Ca2Pd3AgAs4 [P-4m2, #115]
functional: r²SCAN
unscreened free-carrier plasma energy ħω_p: 3.96 eV
smallest principal value of unscreened ħω_p: 2.95 eV
lowest plasmon energy: 14.02 eV
−Re(ε)/Im(ε) at a wavelength of 633 nm: 0.93
total solar absorptance of an opaque surface: 40 %
visible light transmittance of a 10 nm film: 53 %

PrPd2Al [Pnma]
functional: r²SCAN
unscreened free-carrier plasma energy ħω_p: 2.93 eV
smallest principal value of unscreened ħω_p: 2.81 eV
lowest plasmon energy: 12.26 eV
−Re(ε)/Im(ε) at a wavelength of 633 nm: 0.15
total solar absorptance of an opaque surface: 41 %
visible light transmittance of a 10 nm film: 25 %

Ir4PtIn5 [P4/mmm, #123]
functional: r²SCAN
unscreened free-carrier plasma energy ħω_p: 5.90 eV
smallest principal value of unscreened ħω_p: 5.53 eV
lowest plasmon energy: 14.78 eV
−Re(ε)/Im(ε) at a wavelength of 633 nm: 0.09
total solar absorptance of an opaque surface: 42 %
visible light transmittance of a 10 nm film: 35 %

BaRh5P3 [Cmcm, #63]
functional: r²SCAN
unscreened free-carrier plasma energy ħω_p: 1.96 eV
smallest principal value of unscreened ħω_p: 1.79 eV
lowest plasmon energy: 18.54 eV
total solar absorptance of an opaque surface: 46 %
visible light transmittance of a 10 nm film: 22 %
width of the photon-energy range with hyperbolic dispersion: 0.00 eV

BaLaSe2 [R-3m, #166]
functional: r2SCAN+rVV10
unscreened free-carrier plasma energy ħω_p: 3.91 eV
lowest plasmon energy: 1.56 eV
width Δ(ħω) of the transparency band above the plasmon: 0.00 eV
total solar absorptance of an opaque surface: 62 %
visible light transmittance of a 10 nm film: 86 %
width of the photon-energy range with hyperbolic dispersion: 0.00 eV

Sr2Au3ZnGe4 [P-4m2]
functional: r²SCAN
unscreened free-carrier plasma energy ħω_p: 4.66 eV
smallest principal value of unscreened ħω_p: 3.39 eV
lowest plasmon energy: 12.96 eV
−Re(ε)/Im(ε) at a wavelength of 633 nm: 0.17
total solar absorptance of an opaque surface: 40 %
visible light transmittance of a 10 nm film: 36 %

YbC6 [P63/mmc]
functional: r²SCAN
unscreened free-carrier plasma energy ħω_p: 5.37 eV
smallest principal value of unscreened ħω_p: 3.94 eV
lowest plasmon energy: 3.95 eV
width Δ(ħω) of the transparency band above the plasmon: 0.00 eV
−Re(ε)/Im(ε) at a wavelength of 633 nm: 2.1
total solar absorptance of an opaque surface: 31 %

MoFeRh2 [I4/mmm, #139]
functional: r²SCAN
unscreened free-carrier plasma energy ħω_p: 5.99 eV
smallest principal value of unscreened ħω_p: 5.86 eV
lowest plasmon energy: 9.46 eV
total solar absorptance of an opaque surface: 35 %
visible light transmittance of a 10 nm film: 10 %
width of the photon-energy range with hyperbolic dispersion: 0.00 eV

Y4ScAl2 [R-3m]
functional: r²SCAN
unscreened free-carrier plasma energy ħω_p: 2.60 eV
smallest principal value of unscreened ħω_p: 2.47 eV
lowest plasmon energy: 12.79 eV
−Re(ε)/Im(ε) at a wavelength of 633 nm: 0.15
total solar absorptance of an opaque surface: 47 %
visible light transmittance of a 10 nm film: 34 %

L12 Cu3Au [Pm-3m, #221]
functional: r²SCAN
unscreened free-carrier plasma energy ħω_p: 7.58 eV
−Re(ε)/Im(ε) at a wavelength of 633 nm: 1.1
total solar absorptance of an opaque surface: 22 %
visible light transmittance of a 10 nm film: 39 %
mean interband ε″ (800–2500 nm): 23

Y6SiTe3S2 [C2/m, #12]
functional: r2SCAN+rVV10
unscreened free-carrier plasma energy ħω_p: 3.52 eV
smallest principal value of unscreened ħω_p: 2.39 eV
lowest plasmon energy: 16.43 eV
total solar absorptance of an opaque surface: 57 %
visible light transmittance of a 10 nm film: 49 %
width of the photon-energy range with hyperbolic dispersion: 0.61 eV

SrCa2Pd [Cmcm]
functional: r²SCAN
unscreened free-carrier plasma energy ħω_p: 2.60 eV
smallest principal value of unscreened ħω_p: 2.29 eV
lowest plasmon energy: 5.84 eV
−Re(ε)/Im(ε) at a wavelength of 633 nm: 1.3
total solar absorptance of an opaque surface: 34 %
visible light transmittance of a 10 nm film: 55 %

ZrGa2Al [I-4m2, #119]
functional: r²SCAN
unscreened free-carrier plasma energy ħω_p: 5.07 eV
smallest principal value of unscreened ħω_p: 4.72 eV
lowest plasmon energy: 15.77 eV
total solar absorptance of an opaque surface: 47 %
visible light transmittance of a 10 nm film: 19 %
width of the photon-energy range with hyperbolic dispersion: 0.00 eV

CaPd2Al2 [I4/mmm, #139]
functional: r²SCAN
unscreened free-carrier plasma energy ħω_p: 5.89 eV
smallest principal value of unscreened ħω_p: 4.02 eV
lowest plasmon energy: 11.73 eV
−Re(ε)/Im(ε) at a wavelength of 633 nm: 2.3
total solar absorptance of an opaque surface: 21 %
visible light transmittance of a 10 nm film: 44 %

La2PtAl3 [R-3m]
functional: r²SCAN
unscreened free-carrier plasma energy ħω_p: 4.23 eV
smallest principal value of unscreened ħω_p: 4.08 eV
lowest plasmon energy: 13.42 eV
−Re(ε)/Im(ε) at a wavelength of 633 nm: 0.28
total solar absorptance of an opaque surface: 35 %
visible light transmittance of a 10 nm film: 21 %

Y4RuZn3 [Pmmm, #47]
functional: r²SCAN
unscreened free-carrier plasma energy ħω_p: 3.91 eV
smallest principal value of unscreened ħω_p: 3.21 eV
lowest plasmon energy: 12.50 eV
total solar absorptance of an opaque surface: 45 %
visible light transmittance of a 10 nm film: 26 %
width of the photon-energy range with hyperbolic dispersion: 0.00 eV